Calculated properties

- YPdZn4 [F-43m], Hf substituting for Y, 1 in 4: HSE06 (remark: doubtful: the cells may differ in a second way, such as a distortion that only some of them made, so their differences needn't come from the stated change) mean density of states in a window of roughly ±0.4 eV centred on E_F 0.462 states/eV per atom
- ZrIrPt2 [P4/mmm, No. 123]: PBEsol mean density of states in a window of roughly ±0.4 eV centred on E_F 0.526 states/eV per atom
- CaIrO3 [P6322, No. 182], S_O defect, substitution level 1/18: OFR2 mean density of states in a window of roughly ±0.4 eV centred on E_F 0.415 states/eV per atom
- rock-salt ScP, Vac_Sc^0 defect, 32-atom simulation cell: HSE06 mean density of states in a window of roughly ±0.4 eV centred on E_F 0.180 states/eV per atom
- Au4In2Sb [P21/m, No. 11]: HSE06 mean density of states in a window of roughly ±0.4 eV centred on E_F 0.352 states/eV per atom
- Ga3Al3N4As2 [P3m1, No. 156]: SCAN+rVV10 mean density of states in a window of roughly ±0.4 eV centred on E_F 0.096 states/eV per atom
- In3Ga3N4As2 [P3m1], Co substituting for Ga (site 2 of 3), 1 in 9: r2SCAN mean density of states in a window of roughly ±0.4 eV centred on E_F 0.112 states/eV per atom, spin polarization around the Fermi energy -2.58 %, net μ_spin per cell 2.929 μ_B, highest spin moment of any atom 2.505 μ_B
- Mg2PtPd [Cmmm, No. 65], Pd_Pt^0 defect, 32-atom simulation cell: HSE06 mean density of states in a window of roughly ±0.4 eV centred on E_F 0.203 states/eV per atom
- Sr2Pt4Ga3As [C222, No. 21]: r2SCAN+SOC mean density of states in a window of roughly ±0.4 eV centred on E_F 0.363 states/eV per atom
- Ni7Sn8 [P2/m, No. 10], Ni_Sn^0 defect (next to 7 Ni), 30-atom simulation cell: BEEF-vdW mean density of states in a window of roughly ±0.4 eV centred on E_F 0.554 states/eV per atom
- Zr3MnAl3Si2 [P-62m, No. 189]: HISS mean density of states in a window of roughly ±0.4 eV centred on E_F 0.315 states/eV per atom
- SiSn [Fmmm]: PBEsol mean density of states in a window of roughly ±0.4 eV centred on E_F 0.159 states/eV per atom
- Y2Ir4RhB4 [Fmmm], C substituting for B, 25% C: HSE06 (remark: doubtful: the average over energy may be far from the value at the Fermi level itself, and can even change the other way) mean density of states in a window of roughly ±0.4 eV centred on E_F 0.236 states/eV per atom
- Au2Cu4Sn3Bi3 [P3m1, No. 156], Vac_Cu^0 defect (site 1 of 4), 36-atom simulation cell: MS-B86bl mean density of states in a window of roughly ±0.4 eV centred on E_F 0.417 states/eV per atom
- BaPd6Ge4 [P-6m2], Sn substituting for Ge (9-fold site), 1 in 12: r2SCAN mean density of states in a window of roughly ±0.4 eV centred on E_F 0.410 states/eV per atom
- SrY2Al9 [R-3m], K substituting for Sr, 1 in 4: r2SCAN mean density of states in a window of roughly ±0.4 eV centred on E_F 0.409 states/eV per atom
- Mo2C [I4/mcm]: LAK mean density of states in a window of roughly ±0.4 eV centred on E_F 0.547 states/eV per atom
- PtPd3Ga4 [R3, No. 146], In_Pd defect, substitution level 1/12: HSE06 mean density of states in a window of roughly ±0.4 eV centred on E_F 0.150 states/eV per atom
- SnPtGe [F-43m], neutral Sn vacancy, 24-atom cell: rSCAN mean density of states in a window of roughly ±0.4 eV centred on E_F 0.338 states/eV per atom
- MgZr2Ir3 [P4/mmm, No. 123], Pt_Ir defect (next to 6 Ir, 4 Mg and 4 Zr), substitution level 1/12: HSE06 mean density of states in a window of roughly ±0.4 eV centred on E_F 0.382 states/eV per atom
- Ca5Ir3O12 [P-62m, No. 189], Se_O defect (4-fold site), substitution level 1/24: HSE06 mean density of states in a window of roughly ±0.4 eV centred on E_F 0.288 states/eV per atom
- ScPtPd6 [P4/mmm, No. 123], Pd_Pt^0 defect, 32-atom simulation cell: PBEsol mean density of states in a window of roughly ±0.4 eV centred on E_F 1.155 states/eV per atom
- MoMn2Co [Fm-3m, No. 225], Co_Mn^0 defect, 32-atom simulation cell: BEEF-vdW (remark: doubtful) mean density of states in a window of roughly ±0.4 eV centred on E_F 0.700 states/eV per atom, spin polarization around the Fermi energy -3.35 %, net μ_spin per cell 38.54 μ_B, highest spin moment of any atom 2.167 μ_B
- Pd6Ga8Al [R-3, No. 148]: PBEsol mean density of states in a window of roughly ±0.4 eV centred on E_F 0.263 states/eV per atom, Voigt–Reuss–Hill shear modulus 42.21 GPa, Young's modulus E in the Hill approximation 113.7 GPa, C11 175.2 GPa, C12 87.41 GPa, C13 91.76 GPa